First-principles data

At the r²SCAN+rVV10 level, the reaction SiH2Cl2(g) + NH2* → NH(SiH2Cl)* + HCl(g) (exchange with a surface group; the molecule's Si atom gives one of its own H atoms to the leaving group, and takes the surface's) at a surface Ga atom on H-passivated GaN(0001), except at the reaction site (θ_H = 0.75 ML, neighbouring Ga site occupied by H, cell area 1.05 nm²) (remark: the surface rearranged as it relaxed) shows a ΔZPE_ads before reaction of 0.03 eV.
At the r²SCAN+rVV10 level, the reaction C3H8(g) → CH(CH3)2* + H* (dissociative adsorption; CH(CH3)2 goes to the In atom and H to the N atom) at two bonded surface atoms (bare In and bare N) on clean (11-20) surface of InN (1.40 nm² supercell) shows a ΔZPE_ads before reaction of 0.02 eV.
According to r²SCAN+rVV10, the ligand transfer F* + In(CH3)3 → CH3* + InF(CH3)2, which hands CH3 to a top Sc atom (originally bonded to 5 F) on ScF3(100) at its fivefold site (1.62 nm² cell) has a zero-point energy correction to the pre-reaction adsorption energy of 0.03 eV.
According to r²SCAN+rVV10, the reaction O-Hf(C5H5)(NMe2)2* + H2O → O-Hf(C5H5)(NMe2)(OH)* + HNMe2 (co-reactant's ligand exchange; following O-H* + HfCp(NMe2)3 → O-Hf(C5H5)(NMe2)2* + HNMe2; the grafted Hf is bonded to two O and one OH of the surface) on hydroxylated monoclinic-phase ZrO2 (001), bridging OH site density 7.5 per nm² (1.07 nm² supercell) has a ΔZPE_ads before reaction of 0.11 eV and a ΔE_ZPE of the overall reaction, from separated reactants to separated products of 0.03 eV.
At the r²SCAN+rVV10 level, the reaction O-H* + ZnCl2 → O-ZnCl* + HCl (first ligand exchange) on hydroxylated β-Ga2O3 substrate, (010) face, OH site density 5.8 nm^-2 (terminal) and 5.8 nm^-2 (bridging) (1.37 nm² supercell) shows a ΔZPE_ads before reaction of 0.03 eV.
According to r²SCAN+rVV10, the etch step (*Si)2(*SiH)SiH + HCl(g) → (*Si)2SiHCl + *SiH2 (HCl breaking the Si-Si dimer bond; biaxially strained by +2%) on H-terminated Si(100)-(2×1) (one H per dimer atom) (cell area 1.23 nm²) has a ZPE correction to E_ads (before reaction) of 0.03 eV.
At the r²SCAN+rVV10 level, the reaction O-SiH2(NHtBu)* + MeOH → O-SiH2(OMe)* + tBuNH2 (co-reactant's ligand exchange; following O-H* + SiH2(NHtBu)2 → O-SiH2(NHtBu)* + tBuNH2; the grafted Si is bonded to one O of the surface) on SiO2(101) (α-cristobalite, 4.9 single silanols/nm²) (cell area 1.63 nm²) shows a ZPE correction to E_ads (before reaction) of 0.07 eV and a zero-point contribution to the reaction energy, with reactants and products each at infinite separation of 0.06 eV.
According to r²SCAN+rVV10, the reaction GaMe3 → GaMe2* + Me* (dissociative adsorption) on bare Ge(100) with asymmetric dimers in a p(2×2) arrangement (1.28 nm² supercell) has a ΔZPE_ads before reaction of 0.05 eV and a zero-point energy correction to the reaction energy from the separated reactants to the product of 0.07 eV.
At the r²SCAN+rVV10 level, the reaction Al(CH3)3(g) → Al(CH3)2* + CH3* (dissociative adsorption) at two neighbouring top atoms (bare C and bare C) on 4H-SiC(000-1) with all other sites capped by H (0.98 nm² supercell) (remark: its electronic state is in doubt) shows a ΔZPE_ads before reaction of 0.00 eV.